Computed values

When Sn on Si's site next to interstitial F in diamond cubic Si (Fd-3m) (charge 0, spin 1/2, about Cs symmetry) is calculated with HSE06 (remark: this charge is never the stable one; probably depends on the cell's size), the total fluorine spin population is 0.02 electrons, the total silicon spin population is 0.81 electrons and the total tin spin population is 0.17 electrons.